DFT results

Q: What does the study of a defect (r2SCAN, against HSE06's band edges) give for the point defect As_Se in Zn₂Al₂Se₅ [#9]?
A: The E_f(defect) at E_F = (E_V + E_C)/2 for the most favorable chemical potentials is 0.94 eV.

Task: estimate the the study of a defect (r2SCAN, against HSE06's band edges) result for the point defect Ruᵢ in La₂MgGeO₆ [#148].
Answer: E_f(defect) at E_F = (E_V + E_C)/2 for the most favorable chemical potentials 6.29 eV and E_f(Ru_i) at E_F = E_VBM + E_g/2 with μ_Ru at its elemental value 6.29 eV

Task: estimate the the study of a defect (r2SCAN, against HSE06's band edges) result for the point defect Hᵢ in BaNb₂O₆ (barium metaniobate) [#75].
Answer: E_f(defect) at E_F = (E_V + E_C)/2 for the most favorable chemical potentials -0.76 eV

Q: What does the study of a defect (r2SCAN, against HSE06's band edges) give for the point defect Hᵢ in Mg₄Zn₃O₇ [#139]?
A: The E_f(defect) at E_F = (E_V + E_C)/2 for the most favorable chemical potentials is 1.74 eV.

Task: estimate the the study of a defect (r2SCAN+rVV10, against HSE06's band edges) result for the point defect Ge_As in LiBeB₅As [#14].
Answer: E_f(defect) at E_F = (E_V + E_C)/2 for the most favorable chemical potentials 0.08 eV

Q: What does the study of a defect (r2SCAN, against HSE06's band edges) give for O vacancy in Zr3GeO8 [P-43m]?
A: The E_f(defect) at E_F = (E_V + E_C)/2 for the most favorable chemical potentials is 1.63 eV.

Task: estimate the the study of a defect (r2SCAN+rVV10, against HSE06's band edges, with one trapped carrier's self-interaction removed) result for the point defect Naᵢ in SiNF [#29].
Answer: E_f(defect) at E_F = (E_V + E_C)/2 for the most favorable chemical potentials 1.77 eV and E_f(Na_i) at E_F = E_VBM + E_g/2 with μ_Na at its elemental value -0.43 eV

Task: estimate the the study of a defect (r2SCAN, against HSE06's band edges) result for Fe on Al's site in CuZnAl2Si3BN8 [Pc].
Answer: E_f(defect) at E_F = (E_V + E_C)/2 for the most favorable chemical potentials 0.17 eV

Task: estimate the the study of a defect (r2SCAN+rVV10, against HSE06's band edges) result for the point defect Hᵢ in Cd₃BeTe₄ [#186].
Answer: E_f(defect) at E_F = (E_V + E_C)/2 for the most favorable chemical potentials 1.79 eV

Q: What does the study of a defect (r2SCAN+rVV10, against HSE06's band edges, with one trapped carrier's self-interaction removed) give for the point defect N_O in Sn₂Ta₂O₇ [#15]?
A: The E_f(defect) at E_F = (E_V + E_C)/2 for the most favorable chemical potentials is 1.87 eV.

Task: estimate the the study of a defect (r2SCAN, against HSE06's band edges) result for the point defect Hᵢ in NaLi₂Sb [#225].
Answer: E_f(defect) at E_F = (E_V + E_C)/2 for the most favorable chemical potentials 1.91 eV

Q: What does the study of a defect (r2SCAN, against HSE06's band edges) give for the point defect Pb_Bi in Ag₃BiS₃ [#161]?
A: The E_f(defect) at E_F = (E_V + E_C)/2 for the most favorable chemical potentials is -0.24 eV.

Q: What does the study of a defect (r2SCAN, against HSE06's band edges) give for the point defect Cu_Mg in ordered Mg₀.₇₅Cd₀.₂₅O [#139]?
A: The E_f(defect) at E_F = (E_V + E_C)/2 for the most favorable chemical potentials is 0.34 eV.

Task: estimate the the study of a defect (r2SCAN+rVV10, against HSE06's band edges, with one trapped carrier's self-interaction removed) result for the point defect Y_Ca in Ca₄CdO₅ [#87].
Answer: E_f(defect) at E_F = (E_V + E_C)/2 for the most favorable chemical potentials -0.20 eV

Task: estimate the the study of a defect (r2SCAN+rVV10, against HSE06's band edges, with one trapped carrier's self-interaction removed) result for the point defect Hᵢ in Mg₃Te₂I₂ [#164].
Answer: E_f(defect) at E_F = (E_V + E_C)/2 for the most favorable chemical potentials 2.23 eV

Task: estimate the the study of a defect (r2SCAN+rVV10, against HSE06's band edges, with one trapped carrier's self-interaction removed) result for the point defect As_Se in CdBe₃Se₄ [#33].
Answer: E_f(defect) at E_F = (E_V + E_C)/2 for the most favorable chemical potentials 0.26 eV

Task: estimate the the study of a defect (r2SCAN+rVV10, against HSE06's band edges, with one trapped carrier's self-interaction removed) result for the point defect K_Ba in BaHgO₂ [#182].
Answer: E_f(defect) at E_F = (E_V + E_C)/2 for the most favorable chemical potentials 0.45 eV

Task: estimate the the study of a defect (r2SCAN, against HSE06's band edges) result for the point defect Te_Sr in SrSc₂Se₄ [#10].
Answer: E_f(defect) at E_F = (E_V + E_C)/2 for the most favorable chemical potentials 1.09 eV

Q: What does the study of a defect (r2SCAN+rVV10, against HSE06's band edges) give for the point defect Sb_Te in antifluorite lithium telluride?
A: The E_f(defect) at E_F = (E_V + E_C)/2 for the most favorable chemical potentials is 0.64 eV.

Q: What does the study of a defect (r2SCAN, against HSE06's band edges) give for the point defect Hᵢ in BeGa₂O₄ [#148]?
A: The E_f(defect) at E_F = (E_V + E_C)/2 for the most favorable chemical potentials is 0.35 eV.

Task: estimate the the study of a defect (r2SCAN, against HSE06's band edges) result for the point defect Hᵢ in ZnBeTe₂ [#33].
Answer: E_f(defect) at E_F = (E_V + E_C)/2 for the most favorable chemical potentials 1.67 eV

Q: What does the study of a defect (r2SCAN, against HSE06's band edges, with one trapped carrier's self-interaction removed) give for the point defect Hᵢ in Li₂Ga₂TiGeO₈ [#17]?
A: The E_f(defect) at E_F = (E_V + E_C)/2 for the most favorable chemical potentials is 0.25 eV.

Task: estimate the the study of a defect (r2SCAN+rVV10, against HSE06's band edges) result for the point defect Si_P in Al₆AsP₅ [#5].
Answer: E_f(defect) at E_F = (E_V + E_C)/2 for the most favorable chemical potentials 1.25 eV

Task: estimate the the study of a defect (r2SCAN, against HSE06's band edges, with one trapped carrier's self-interaction removed) result for the point defect Se_Br in Li₃MgCd₂Te₃Br₃ [#31].
Answer: E_f(defect) at E_F = (E_V + E_C)/2 for the most favorable chemical potentials 0.29 eV

Task: estimate the the study of a defect (r2SCAN, against HSE06's band edges) result for interstitial H in YZnAsO [P4/nmm].
Answer: E_f(defect) at E_F = (E_V + E_C)/2 for the most favorable chemical potentials 1.81 eV

Task: estimate the the study of a defect (r2SCAN, against HSE06's band edges, with one trapped carrier's self-interaction removed) result for the point defect B_Si in gamma-silicon nitride.
Answer: E_f(defect) at E_F = (E_V + E_C)/2 for the most favorable chemical potentials 3.92 eV